Computed values

formula, symmetry, system, method, result
tetragonal ZrCrN, P4/nmm, -, SCAN, density of states within about 0.2 eV of the Fermi level 0.537 states/eV per atom
trigonal TiMo3S4Te4, P3m1, +1% uniaxial strain parallel to [11-20], N12-SX, density of states within about 0.4 eV of the Fermi level 0.192 states/eV per atom
tetragonal BaHfN2, P4/nmm, -, SCAN, volume 17.8 Å³ per atom
tetragonal MgSnN2, I-42d, -2% uniaxial strain parallel to [100], r²SCAN, volume 13.9 Å³ per atom